{"formula": "KYSe2", "sg": "R-3m", "xc": "hybrid DFT (HSE06)", "calculated direct gap Eg^dir [eV]": 3.67, "calculated band gap with SOC [eV]": 2.62}
{"formula": "NiIr3", "sg": "I4/mmm", "xc": "DFT (r2SCAN)", "calculated electronic band gap [eV]": 0.00}